Si5Ge7N16 (#1), neutral point defect V_N (site 15 of 16), 28-atom supercell, referenced to the pure elements by SCAN (remark: doubtful: it includes the strain energy of another functional's geometry) → E_form 3.83 eV
SnSiO4 (#113), neutral point defect V_Sn, 24-atom supercell, referenced to the pure elements by SCAN (remark: doubtful: it includes the strain energy of another functional's geometry) → E_form 10.37 eV
YScSi2O7 (#5), neutral point defect V_O (site 2 of 4), 33-atom supercell, referenced to the pure elements by PBEsol → E_form 6.08 eV
NbRu2Al (Fm-3m), neutral Al vacancy, 32-atom cell, from the pure elements by SCAN (remark: doubtful: it includes the strain energy of another functional's geometry) → E_form 5.41 eV
Al2NP (#166), neutral point defect V_N, 28-atom supercell, referenced to the pure elements by PBE (remark: doubtful: it includes the strain energy of another functional's geometry) → E_form 3.59 eV
SnOS (#198), neutral point defect Cu_i, 24-atom supercell, referenced to the pure elements by TPSS (remark: doubtful: it includes the strain energy of another functional's geometry) → E_form 1.72 eV
HfZr4O10 (#87), neutral point defect Hf_Zr, 45-atom supercell, referenced to the pure elements by r2SCAN → E_form -0.09 eV
BiSbTe3 (#160), neutral point defect Sb_Bi, 35-atom supercell, referenced to the pure elements by revTPSS (remark: doubtful: it includes the strain energy of another functional's geometry) → E_form 0.27 eV
Al2PAs (#156), neutral point defect V_As (site 2 of 2), 32-atom supercell, referenced to the pure elements by PBEsol (remark: doubtful: it includes the strain energy of another functional's geometry) → E_form 3.92 eV
Si5C4Ge (#8), neutral point defect V_C (site 1 of 4), 30-atom supercell, referenced to the pure elements by BLYP (remark: doubtful: it includes the strain energy of another functional's geometry) → E_form 2.97 eV
Hf2TaC3 (#139), neutral point defect V_Ta, 30-atom supercell, referenced to the pure elements by PBEsol (remark: doubtful: it includes the strain energy of another functional's geometry) → E_form 7.21 eV
WMoSTe3 (#156), neutral point defect V_Mo, 24-atom supercell, referenced to the pure elements by rev-vdW-DF2 → E_form 2.84 eV
SnWS2TeSe (#156), neutral point defect Te_Se, 24-atom supercell, referenced to the pure elements by vdW-DF-cx (remark: doubtful: it includes the strain energy of another functional's geometry) → E_form 0.61 eV
skutterudite cobalt triantimonide, neutral point defect V_Sb, supercell of 32 atoms, under antimony-rich conditions by SevenNet-l3i5 (machine-learned potential) → E_form 2.12 eV
AuAgTe4 (#13), neutral point defect Ag_Au, 24-atom supercell, referenced to the pure elements by PBE → E_form 0.31 eV
Cu3NbSe2S2 (#35), neutral point defect V_Cu (site 2 of 2), 32-atom supercell, referenced to the pure elements by PBE (remark: doubtful: it includes the strain energy of another functional's geometry) → E_form 0.99 eV